Within r2SCAN, a single Ru interstitial in H-free a-SiOC containing 9% C (q = -1, average of the lowest-energy sites of the cells) (remark: this method missed its lab check; the glass is a bond-switching model) is found to have a d_min(Ru–X), X = any neighbouring atom of 2.04 angstrom.

an additional ruthenium atom in an amorphous Si-rich SiN:H matrix with 13 atomic percent hydrogen (q = +2, average of the lowest-energy sites of the cells) was studied in r2SCAN (remark: this method missed its lab check; the glass is a bond-switching model), where its d_min(Ru–X), X = any neighbouring atom equals 1.65 angstrom.

Ru_i in amorphous ZrO2 (q = +2, average of the lowest-energy sites of the cells) was studied in r2SCAN (remark: this method missed its lab check; a learned potential made the glass), where its d_min(Ru–X), X = any neighbouring atom equals 2.04 angstrom.

Within PBEsol, substitutional Ru (W site) at the 1/2⟨111⟩ dislocation of edge character in W (Im-3m, no. 229) (b = 1/2⟨111⟩, line direction ⟨112⟩, slip plane (110), defect spacing of 7.7 Å along the line) is found to have a nearest-neighbor distance of Ru in the bulk of 2.74 angstrom and a Lowdin charge of Ru, bulk of 0.19 e.

a single added Ru atom in borophosphosilicate glass of composition B:P:Si = 3:2:14 (q = 0, average of the lowest-energy sites of the cells) was studied in r2SCAN (remark: this method missed its lab check; the glass is a bond-switching model), where its d_min(Ru–X), X = any neighbouring atom equals 1.95 angstrom.

an extra Ru atom in borosilicate glass with four B to 15 Si (charge +1, mean over cells' lowest sites) was studied in r2SCAN (remark: this method missed its lab check; the glass is a bond-switching model), where its d_min(Ru–X), X = any neighbouring atom equals 2.42 angstrom.

Ru_i in amorphous Hf2Si2O5N2 (q = -1, average of the lowest-energy sites of the cells) was studied in r2SCAN (remark: this method missed its lab check; a learned potential made the glass), where its d_min(Ru–X), X = any neighbouring atom equals 2.15 angstrom.

Within r2SCAN, one excess Ru atom in hydrogenated a-SiCN at 21 at.% H (q = +1, average of the lowest-energy sites of the cells) (remark: this method missed its lab check; the glass is a bond-switching model; the guest binds to a flaw of the glass in some cells) is found to have a d_min(Ru–X), X = any neighbouring atom of 1.77 angstrom.

Within r2SCAN, Ru_i in amorphous Ta2O5 (q = +2, average of the lowest-energy sites of the cells) (remark: this method missed its lab check; a learned potential made the glass) is found to have a d_min(Ru–X), X = any neighbouring atom of 2.03 angstrom.

Within r2SCAN, an extra Ru atom in amorphous HfSiO4 (charge 0, mean over cells' lowest sites) (remark: this method missed its lab check; a learned potential made the glass) is found to have a d_min(Ru–X), X = any neighbouring atom of 2.08 angstrom.

Substitutional Ru (Mo site) at the 1/2⟨111⟩ dislocation of edge character in Mo (Im-3m, no. 229) (b = 1/2⟨111⟩, line direction ⟨112⟩, slip plane (110), defect spacing of 7.7 Å along the line) was studied in PBEsol, where its Ru nearest-neighbour distance at the dislocation core equals 2.45 angstrom, its q_Löwdin(Ru) at the dislocation core equals 0.12 e, its separation between the most favourable binding site and the centre of the dislocation core equals 0.7 angstrom and its ΔV/V (Voronoi) of its most favorable site in the clean core equals -3.3 %.

Ru_i in amorphous GeSe2 (q = 0, average of the lowest-energy sites of the cells) was studied in r2SCAN (remark: this method missed its lab check; a learned potential made the glass; the guest binds to a flaw of the glass in some cells), where its d_min(Ru–X), X = any neighbouring atom equals 2.42 angstrom.

one excess Ru atom in hydrogenated a-SiN at 20 at.% H (q = +3, average of the lowest-energy sites of the cells) was studied in r2SCAN (remark: this method missed its lab check; the glass is a bond-switching model; charge or spin leaves the guest in some cells; an electronic state is unsure; the guest binds to a flaw of the glass in some cells), where its d_min(Ru–X), X = any neighbouring atom equals 1.85 angstrom.

Ru_i in amorphous Si2N2O (q = -1, average of the lowest-energy sites of the cells) was studied in r2SCAN (remark: this method missed its lab check; a learned potential made the glass; the guest binds to a flaw of the glass in some cells), where its d_min(Ru–X), X = any neighbouring atom equals 2.02 angstrom.

Ru_i in amorphous La2Si2O7 (q = -1, average of the lowest-energy sites of the cells) was studied in r2SCAN (remark: this method missed its lab check; a learned potential made the glass), where its d_min(Ru–X), X = any neighbouring atom equals 2.08 angstrom.

Ru at an Co lattice site, (0001)⟨11-20⟩ edge dislocation, in Co (P63/mmc, no. 194) (b = 1/3⟨11-20⟩, ξ ∥ ⟨1-100⟩, gliding on (0001), periodic images of the defect 8.7 Å apart along the line) was studied in RPBE, where its nearest-neighbor distance of Ru in the bulk equals 2.54 angstrom, its Lowdin charge of Ru, bulk equals -0.21 e and its Hirshfeld magnetic moment of Ru in the bulk equals 0.49 Bohr magnetons.

Ru_i in amorphous MgSiO3 (q = +1, average of the lowest-energy sites of the cells) was studied in r2SCAN (remark: this method missed its lab check; a learned potential made the glass), where its d_min(Ru–X), X = any neighbouring atom equals 2.10 angstrom.

Ru_i in amorphous Al2SiO5 (q = 0, average of the lowest-energy sites of the cells) was studied in r2SCAN (remark: this method missed its lab check; a learned potential made the glass), where its d_min(Ru–X), X = any neighbouring atom equals 2.15 angstrom.

an extra Ru atom in organosilicate glass (SiCOH) with two methyl groups to three Si (charge +2, mean over cells' lowest sites) was studied in r2SCAN (remark: this method missed its lab check; the glass is a bond-switching model), where its d_min(Ru–X), X = any neighbouring atom equals 2.18 angstrom.

Within r2SCAN, an extra Ru atom in phosphosilicate glass with one P to eight Si (charge -1, mean over cells' lowest sites) (remark: this method missed its lab check; the glass is a bond-switching model) is found to have a d_min(Ru–X), X = any neighbouring atom of 1.99 angstrom.

interstitial Ru in OH-containing a-SiO2 at one OH group per six Si (q = +2, average of the lowest-energy sites of the cells) was studied in r2SCAN (remark: this method missed its lab check; the glass is a bond-switching model), where its d_min(Ru–X), X = any neighbouring atom equals 2.18 angstrom.

Ru_i in amorphous Ga2O3 (q = -1, average of the lowest-energy sites of the cells) was studied in r2SCAN (remark: this method missed its lab check; a learned potential made the glass; charge or spin leaves the guest in some cells), where its d_min(Ru–X), X = any neighbouring atom equals 1.96 angstrom.

Within r2SCAN, Ru_i in amorphous Y2Si2O7 (q = +4, average of the lowest-energy sites of the cells) (remark: this method missed its lab check; a learned potential made the glass) is found to have a d_min(Ru–X), X = any neighbouring atom of 1.89 angstrom.

Within r2SCAN, an extra Ru atom in amorphous LaAlO3 (charge +4, mean over cells' lowest sites) (remark: this method missed its lab check; a learned potential made the glass) is found to have a d_min(Ru–X), X = any neighbouring atom of 1.89 angstrom.